According to r2SCAN+rVV10, Li-Ta co-doped wurtzite AlN with 16.7% Li and 16.7% Ta on the cation sites (stress-free, one quasi-random Al32Li8Ta8N48 cell, single domain) has a clamped-ion elastic constant C33 of 407 GPa. According to r2SCAN, the intrinsic stacking fault on (111) in a random diamond-cubic Ge0.833Sn0.167 alloy (without segregation) (remark: this method missed its lab check) has a fault energy of 69.8 mJ/m². At the CCSD(T)//ωB97X-D3(BJ) level, dissociative electron capture by gaseous BF₃(OH₂) to form atomic fluorine and BF₂(OH₂)⁻ (a loose cluster of fragments) (remark: not checked against measurements) shows a thermochemical threshold energy at 0 K of 5.84 eV. At the rev-vdW-DF2 level, the reaction H2* + Br* → HBr* + H* on Mo(321) (remark: not checked against measurements) shows a reaction energy (each species adsorbed separately) of 1.64 eV. At the HSE06 ΔSCF level, an In atom (bonded to 5 O at 2.04 to 2.27 Å; 2.3 Å from the defect's centre; 3.4 Å into the amorphous InGa3Zn2O8 from the interface) at an O vacancy (charge +2; 4.1 Å into the amorphous InGa3Zn2O8 from the interface) in a stack of HfO₂ on InGa₃Zn₂O₈ (both amorphous) (remark: atoms' shifts narrowly missed their lab check; one small model of the interface; includes a wider rearrangement of the stack; atoms move off their sites) shows a core-level In 3d binding-energy shift (relative to the same atom without the defect) of 1.10 eV. According to harmonic transition-state theory on optB88-vdW//rev-vdW-DF2, the reaction Ru(dmbd)(CO)3* + O* → Ru(CO)3* + CH3C(CH2)C(CH2)(CH3)O* on Ru(10-11) (dmbd: 2,3-dimethylbutadiene) (remark: the same calculation in rev-vdW-DF2 missed its lab check on barriers; a much lower path may exist) has a log10 of the forward rate constant in s⁻¹ (200 °C, per site at unit coverages) of -7.5, a log10 of the forward rate constant in s⁻¹ (300 °C, per site at unit coverages) of -3.7 and a log10 of the forward rate constant in s⁻¹ (400 °C, per site at unit coverages) of -1.0. At the PBEsol on r2SCAN+rVV10 geometries level, an O-site vacancy at the (100)-plane 180° domain wall in Pca2₁ orthorhombic HfO₂ (with the tetragonal pattern reversed and the polar layers in register, charge +2, defect at (0.25, 0.25, 0.25) of the non-polar parent's cell, 4-fold O site, one defect per 51 Å² of wall) (remark: not checked against measurements; the wall slides freely from some places; uncorrected for its images' field, which can attract the wall) shows a binding energy to the wall (positive if they attract) of 0.340 eV. According to transition-state theory on ωB97M-V//r2SCAN+rVV10, the reaction O-Hf(MeCp)2(OMe)* + H2S → O-Hf(MeCp)2(SH)* + MeOH (co-reactant's ligand exchange; following O-H* + Hf(MeCp)2Me(OMe) → O-Hf(MeCp)2(OMe)* + CH4; the grafted Hf is bonded to one O of the surface) on OH-terminated α-cristobalite SiO₂(101), 4.9 single SiOH/nm² (1.63 nm² cell) (remark: r2SCAN+rVV10 missed its lab check on barriers; a higher saddle may lie on the way) has a log10 of the rate constant of crossing the barrier in s⁻¹ (from the adsorbed state, 300 °C) of 1.8 and a log10 of the rate constant of crossing the barrier in s⁻¹ (from the adsorbed state, 400 °C) of 3.3. At the B3LYP-D4/C-PCM level, the oxidation reaction between H₂O₂(aq) and the silicon-carbon bond of Si(OSiH₃)₃-CH₃ (cluster representation of a low-permittivity organosilicate) (3 further explicit waters, etchant at 1 mol/L, multistep oxidation) (remark: this method missed its lab check) shows a Gibbs energy rise at 25 °C (between the two points that set ωB97M-V's barrier) of 166.3 kJ/mol. According to r2SCAN, wurtzite Al0.75Sc0.25N with Mg on 4.17% of the cation sites and Zr on 4.17% of the cation sites (stress-free, one quasi-random Al32Sc12Zr2Mg2N48 cell, single domain) (remark: the same calculation in r2SCAN+rVV10 missed its lab check) has a piezoelectric constant d33 of 17.5 pm/V, a piezoelectric constant d31 of -6.4 pm/V, a piezoelectric constant d15 of -2.7 pm/V and a piezoelectric constant d33,f of a clamped film (along c) of 10.22 pm/V. According to r2SCAN+rVV10, the reaction Si-C + HCl → Si-Cl + H-C of one molecule with one Si-C bond in amorphous hydrogenated silicon carbonitride (a-SiCN:H) containing 39 at.% hydrogen (Si₃₆N₂₂C₂₈H₅₄ model) (at one 1.85 Å bond picked as typical, with the attacked Si bonded to 1 H, 1 N and 2 C, and the leaving C to 1 H and 3 Si at angles of 106°, 110° and 116° to the bond, with the molecule beside it, before it reacts) (remark: the glass is a bond-switching model) has a distance from the attacked Si to the leaving C of 1.85 Å, a distance from the attacked Si to the molecule's Cl of 4.50 Å, a distance from the molecule's Cl to the transferred H of 1.30 Å and a distance from the leaving C to the transferred H of 4.54 Å. At the r2SCAN level, an O atom (bonded to 3 In; 3.42 Å from the defect) at an O vacancy (charge 0; the missing O was bonded to 2 In and 1 Ga; nearest metals In at 1.7 Å, In at 1.8 Å, Ga at 2.2 Å, Ga at 2.9 Å and In at 3.4 Å) in amorphous InGaZnO4 of low density (5.24 g/cm³) (remark: not checked against measurements; a learned potential made the glass; with the core hole its sign may differ) shows an initial-state O 1s binding-energy shift (relative to its element's mean in the defect-free film) of -0.22 eV and an initial-state O 1s binding-energy shift (relative to the same atom without the defect) of -0.35 eV.